Calculated properties

formula & space group & system & theory & remark & result \\
\hline
cubic LiScAuAl & F-43m & - & AM05 & - & calculated band gap 0.39 eV \\
hexagonal ScHf3Nb2 & P-62m & - & HSE & doubtful: it includes the strain energy of another functional's geometry & energy of formation 0.15 eV/atom \\
trigonal AuPAs & P3m1 & - & r²SCAN+SOC & doubtful & mean Fermi velocity 10.21 10⁵ m/s \\
InGa3As2Sb2 & R3m & -1.5% biaxial strain in the (11-20) plane & PET-OMat-S (machine-learned potential) & without LO-TO splitting & top optical phonon 248 cm-1 \\